At the MACE-MPA-0 (machine-learned potential) level, InCu7O4 [C2/m] (-3% biaxial strain in the (001) plane) shows a lowest zone-center optical phonon frequency (negative if imaginary) of 33.75 cm⁻¹.
At the PBEsol level, tetragonal Ge1 Si5 [I-4m2, tetragonal] (ε_biax = -1.5% in the (110) plane) shows a lowest zone-center optical phonon frequency (negative if imaginary) of 103.1 cm⁻¹.
According to PBE, SnSiO4 [C2221] (+0.8% uniaxial strain along [100]) has a lowest zone-center optical phonon frequency (negative if imaginary) of 50.61 cm⁻¹, an average high-frequency dielectric constant of 2.708 and a long-wavelength index of refraction (isotropic average) of 1.646.
According to PBE, tetragonal Al2 Lu1 O6 Y1 [I-42m, tetragonal] (at 20 GPa) has a lowest zone-center optical phonon frequency (negative if imaginary) of -180.6 cm⁻¹.